First-principles data

1. Cs3ClBr2 (No. 164): DFT (PBEsol) enthalpy of formation -1.94 eV/atom
2. La2Ru3CoGa4 (No. 115): PET-OMat-S (machine-learned potential) B0 98 GPa
3. Ge2Sn4Se5Te (No. 156): PET-OMAD-S (machine-learned potential) elastic stiffness coefficient c44 22.46 GPa, Poisson's ratio (Hill) 0.320, aggregate compressional wave velocity VP 3.215 km/s, aggregate shear-wave velocity VS 1.655 km/s, Debye temperature from elastic constants 187.5 K
4. FeRh4CuGa2 (P4/mmm): DFT (r2SCAN) lattice parameter a 4.215 Å, unit cell dimension c 5.968 Å, ρ 10.50 g/cc, average nearest-neighbor distance 2.580 Å
5. Ga2AlP3 (No. 8), (010)-plane biaxial strain: +2%, cell clamped out of plane: PBEsol+D3(BJ) harmonic average of the effective mass of holes over crystal directions 0.280 mₑ
6. HfZr2SiO8 (No. 71): SevenNet-0+D3(BJ) (machine-learned potential) enthalpy of formation -3.18 eV/atom
7. Fe5CoNi (Cm): WC density of states N(E) averaged over approximately EF ± 0.2 eV 0.887 states/eV per atom, near-EF spin polarization -55.66 %, maximum local spin moment 2.638 μB
8. Fe3Co3Ni2 (No. 69): hybrid DFT (HSE06) density of states N(E) averaged over approximately EF ± 0.2 eV 0.372 states/eV per atom, near-EF spin polarization -35.84 %, maximum local spin moment 3.203 μB
9. BaLuP2O8 (No. 164): DFT (PBEsol) density of states N(E) averaged over approximately EF ± 0.4 eV 0.764 states/eV per atom
10. SbB3N4 (Cm): PET-OMat-S (machine-learned potential) lowest optical phonon frequency at Γ (imaginary shown as negative) 154.2 cm⁻¹
11. MgCd2Te3 (No. 9), -0.5% strain applied along the [010] axis: hybrid DFT (HSE06) computed minimum direct energy gap 2.079 eV, harmonic average of the effective mass of holes over crystal directions 0.299 mₑ, strain energy per atom 0.137 meV atom⁻¹, uniaxial stress (tension positive) -0.200 GPa
12. InCrO2 (No. 12): SCAN+rVV10 computed band gap 0.00 eV
13. Ru3Pt2Ni (No. 156): DFT (r2SCAN) lattice parameter a 2.719 Å, unit cell dimension c 12.85 Å, ρ 15.18 g/cc, average nearest-neighbor distance 2.613 Å
14. SrWF6 (No. 225): DFT (r2SCAN) volume 20.9 A^3/atom
15. Pt3Au2Ga2 (R-3m): PET-OMat-S (machine-learned potential) Hill-averaged shear modulus GH 22.22 GPa, Young's modulus E in the Hill approximation 63.37 GPa, Poisson's ratio (Hill) 0.426, aggregate compressional wave velocity VP 3.331 km/s, aggregate shear-wave velocity VS 1.194 km/s, Debye temperature from elastic constants 157.0 K
16. wurtzite ZnTe (No. 186): DFT (PBEsol) lowest optical phonon frequency at Γ (imaginary shown as negative) 44.16 cm⁻¹